Calculated properties

Calculations on Cu on free-standing graphene with a 21.8° tilt GB (5-7 defects) with rev-vdW-DF2 on r²SCAN+rVV10 geometries (remark: not checked against measurements) yield a barrier to cross the sheet from its landing position of 5.19 eV.